According to HSE06 hybrid DFT, a (100) slab of Fe-Pd-Ni compound Fe₂PdNi (space group I4/mmm) (7.2 Å slab) (remark: doubtful: it includes the strain energy of another functional's geometry) has a surface energy of 1.8 J/m2.
At the HSE12s level, a (100) slab of Sc₂S₂Se (space group Immm) (3.7 Å slab) (remark: doubtful: it includes the strain energy of another functional's geometry) shows a surface energy of 0.8 J/m2.
At the r2SCAN meta-GGA level, a neutral vacancy on the In sublattice in titanium indium sulfide Ti₂InS (space group R3m) (vs. pure elements, 28 atoms/cell) shows a formation energy of 2.4 eV.
At the mBEEF level, Au5SnAs2 (space group Immm) shows a density of states within about 0.4 eV of the Fermi level of 0.368 states/eV per atom.
At the HSE06 hybrid DFT level, a (010) slab of thallium fluoride (TlF) (space group Pmmn) (4.4 Å slab) shows a computed band gap of 4.7 eV.
According to OFR2, Ga₄B₄P₅TeSb₂ (space group P1) (dopants close together) (remark: doubtful: it includes the strain energy of another functional's geometry) has an interaction energy of the pair (negative for attraction) of 0.192 eV.
At the HSE06 hybrid DFT level, GaAl4As2Sb3 (space group Cm) shows a computed band gap of 1.4 eV.
At the optB88-vdW level, a substitutional Te impurity at the I site in γ-silver sulfide iodide (substituted fraction x = 1/9) shows a computed widest gap near the Fermi level of 0.367 eV and a computed gap between filled and empty levels of 0.000 eV. As measured, undoped Ag3SI (β, Pm-3m) has an optical gap of 1.11 eV (298 K, annealed, photoacoustic spectroscopy).
According to PET-MAD-S 1.6 (machine-learned potential), the magnesium lead tin selenide MgPb₂SnSe₄ (space group C2/m) has a shear modulus (Hill average) of 26.13 GPa, a Young's modulus (Hill average) of 66.65 GPa, a Poisson's ratio (Hill average) of 0.276, a longitudinal speed of sound in a polycrystal of 3.532 km/s, a transverse speed of sound in a polycrystal of 1.966 km/s and an elastic Debye temperature of 217.8 K.
At the r2SCAN meta-GGA level, yttrium orthoaluminate (YAlO₃) (space group R3̄c) shows a lattice constant a of 5.259 Å and a lattice constant c of 12.63 Å.
According to r²SCAN+rVV10, a neutral vacancy on the Ag sublattice (site 5 of 5) in Ag-In-Sn compound Ag₁₄InSn (space group P4/mmm) (vs. pure elements, 32 atoms/cell) has a formation energy of 0.8 eV.
According to HSE06 hybrid DFT, a substitutional Cu impurity at the Si site in manganese nickel silicide Mn₂Ni₃Si (space group P6₃/mmc) (substituted fraction x = 1/6) has a density of states within about 0.4 eV of the Fermi level of 0.333 states/eV per atom, a spin polarisation near the Fermi level of -7.80 %, a net spin moment of the cell of 56.81 μB and a largest spin moment on one atom of 4.261 μB.
At the GGA-PBEsol level, a neutral vacancy on the W sublattice in niobium tungsten molybdenum boride NbW₂MoB₄ (space group Amm2) (vs. pure elements, 24 atoms/cell) shows a formation energy of 2.3 eV.
According to HSE12s, a (001) slab of Hf-Pt-Pd compound HfPtPd₂ (space group Cmcm) (6.9 Å slab) has a computed band gap of 0.0 eV.
According to r2SCAN meta-GGA, a (001) slab of Zr-Au-Ga compound ZrAuGa (space group Pnma) (11.8 Å slab) has a surface energy of 2.0 J/m2.
According to r²SCAN+D3(BJ), the zirconium titanium ruthenium nitride Zr₂Ti₃RuN₆ (space group C2/m) has a formation energy of -1.6 eV/atom.
According to r²SCAN+SOC, a (010) slab of yttrium disulfide (YS₂) (space group C2/m) (6.4 Å slab) (remark: doubtful: it includes the strain energy of another functional's geometry) has a surface energy of 0.8 J/m2.
According to r2SCAN meta-GGA, a neutral Si-on-Sn antisite defect (site 2 of 4) in Sn₄SiGe₅ (space group Cm) (supercell of 30 atoms) has a density of states within about 0.4 eV of the Fermi level of 0.062 states/eV per atom.
At the r²SCAN+D3(BJ) level, a sheet of BSe (space group R-3m) (4 layers) shows a cleavage energy of 0.3 J/m2.
According to GGA-PBEsol, a neutral vacancy on the Sc sublattice in Sc₂TeS (space group P6₃/mmc) (vs. pure elements, 32 atoms/cell) has a formation energy of 2.0 eV.
At the HSE06 hybrid DFT level, a substitutional Pb impurity at the Al site (next to 10 Al and 2 Ta) in Ta-Al compound TaAl₇ (space group Fm3̄m) (substituted fraction x = 1/56) shows a density of states within about 0.4 eV of the Fermi level of 0.449 states/eV per atom.
According to GGA-PBEsol, Rb2K2LiAgAs2 (space group P-1) has a transverse speed of sound in a polycrystal of 1.675 km/s and an elastic Debye temperature of 177.5 K.
According to MACE-MPA-0 (machine-learned potential), CoPd2 (space group I4/mmm) has an elastic constant C44 of 106.2 GPa, a Poisson's ratio (Hill average) of 0.309, a longitudinal speed of sound in a polycrystal of 5.125 km/s, a transverse speed of sound in a polycrystal of 2.692 km/s and an elastic Debye temperature of 371.2 K.
At the BLYP level, a (112̄0) slab of scandium niobium carbide ScNbC₂ (space group P6₃/mmc) (8.0 Å slab) (remark: doubtful: it includes the strain energy of another functional's geometry) shows a surface energy of 2.4 J/m2.
At the revTPSS level, a (100) slab of Cs₄Cl₃Br (space group I4/mmm) (10.5 Å slab) shows an electron affinity of 0.9 eV.
According to GAM, a neutral Ta-on-W antisite defect in tantalum tungsten sulfide TaWS₄ (space group R3m) (supercell of 24 atoms) has a density of states within about 0.4 eV of the Fermi level of 0.445 states/eV per atom.
At the HSE06 hybrid DFT level, a (110) slab of indium tin iodide InSnI₃ (space group C2/m) (17.2 Å slab) shows an ionization potential of 5.9 eV.
At the r2SCAN meta-GGA level, a neutral vacancy on the Cd sublattice (site 2 of 3) in HgCd₃Se₃Te (space group P3m1) (vs. pure elements, 32 atoms/cell) (remark: doubtful) shows a formation energy of 3.0 eV.
At the r²SCAN+rVV10 level, a neutral S-on-Sn antisite defect (next to 3 S) in Sn₂SSe (space group R3m) (vs. pure elements, 28 atoms/cell) (remark: doubtful: it includes the strain energy of another functional's geometry) shows a formation energy of 0.9 eV.
At the HSE03 level, a (100) slab of Sc-Au compound ScAu₃ (space group Pmmn) (9.6 Å slab) shows a computed band gap of 0.0 eV.
According to DFT-LDA, a neutral S-on-Cu antisite defect in copper tin sulfide CuSn₂S₄ (space group Fd3̄m) (vs. pure elements, 28 atoms/cell) (remark: doubtful: it includes the strain energy of another functional's geometry) has a formation energy of 1.4 eV.
At the vdW-DF-cx level, TaNbN2 (space group P-6m2) (remark: doubtful: it includes the strain energy of another functional's geometry) shows a formation energy of -1.6 eV/atom.